First-principles data

4H-SiC in P63mc, Au dopant on a Si site (Au_Si), 4H structure, hexagonal Si lattice site, charge-neutral, spin moment 3 μ_B by r2SCAN meta-GGA => smallest eigenvalue of the on-site force-constant matrix of Au 12.4 eV/Å², intermediate principal value of the onsite force-constant tensor Φ_ii of the gold atom 12.6 eV/Å², on-site spring constant k_max of gold in the direction of greatest stiffness 12.6 eV/Å²
rhombohedral ZnInGaO4 in R3m, Au dopant on an In site (Au_In), ordered model, q = +2 by HSE06 hybrid DFT (remark: its small supercell probably lowers the symmetry) => smallest eigenvalue of the on-site force-constant matrix of Au 40.0 eV/Å², intermediate principal value of the onsite force-constant tensor Φ_ii of the gold atom 50.0 eV/Å², on-site spring constant k_max of gold in the direction of greatest stiffness 50.1 eV/Å²
zinc-blende InP in F-43m, Au on In's site, charge -2 by HSE06 hybrid DFT => Au self-force constant (same in all directions) 4.1 eV/Å²
diamond cubic Si in Fd-3m, substitutional Au atom (Au_Si), defect charge of -1 by HSE06 hybrid DFT (remark: rough, as its electronic state depends on the k-points; the force constants are rough) => smallest eigenvalue of the on-site force-constant matrix of Au 8.0 eV/Å², intermediate principal value of the onsite force-constant tensor Φ_ii of the gold atom 12.2 eV/Å², on-site spring constant k_max of gold in the direction of greatest stiffness 12.4 eV/Å²
monoclinic Ga2O3, Au dopant on a Ga site (Au_Ga), octahedrally coordinated Ga site, q = +2 by r2SCAN meta-GGA => smallest eigenvalue of the on-site force-constant matrix of Au 40.3 eV/Å², intermediate principal value of the onsite force-constant tensor Φ_ii of the gold atom 49.0 eV/Å², on-site spring constant k_max of gold in the direction of greatest stiffness 52.1 eV/Å²
wurtzite GaN, Au dopant on a Ga site (Au_Ga), q = +1, spin state 2S = 3 by r2SCAN meta-GGA => smallest eigenvalue of the on-site force-constant matrix of Au 8.4 eV/Å², intermediate principal value of the onsite force-constant tensor Φ_ii of the gold atom 8.4 eV/Å², on-site spring constant k_max of gold in the direction of greatest stiffness 9.3 eV/Å²
wurtzite AlN in P63mc, Au dopant on an Al site (Au_Al), q = +1, spin state 2S = 3 by DFT (PBEsol) (remark: from a small supercell, whose images affect the defect strongly) => smallest eigenvalue of the on-site force-constant matrix of Au 9.8 eV/Å², intermediate principal value of the onsite force-constant tensor Φ_ii of the gold atom 10.1 eV/Å², on-site spring constant k_max of gold in the direction of greatest stiffness 10.1 eV/Å²
alpha-Ge, Au in an interstitial position (Au_i), defect charge of +1 by DFT (PBEsol) (remark: the host's gap nearly or wholly closes in this functional; rough, as an atom is too loosely held to be harmonic; sensitive to a small gap between the defect's levels) => smallest eigenvalue of the on-site force-constant matrix of Au 0.9 eV/Å², intermediate principal value of the onsite force-constant tensor Φ_ii of the gold atom 8.2 eV/Å², on-site spring constant k_max of gold in the direction of greatest stiffness 8.2 eV/Å²
rutile SnO2, Au dopant on a Sn site (Au_Sn), defect charge of +1 by DFT (PBEsol) => smallest eigenvalue of the on-site force-constant matrix of Au 36.6 eV/Å², intermediate principal value of the onsite force-constant tensor Φ_ii of the gold atom 39.3 eV/Å², on-site spring constant k_max of gold in the direction of greatest stiffness 50.9 eV/Å²
c-In2O3, Au dopant on an In site (Au_In), indium site of S6 point symmetry, defect with charge +2 e by r2SCAN meta-GGA => smallest eigenvalue of the on-site force-constant matrix of Au 34.5 eV/Å², intermediate principal value of the onsite force-constant tensor Φ_ii of the gold atom 45.7 eV/Å², on-site spring constant k_max of gold in the direction of greatest stiffness 45.7 eV/Å²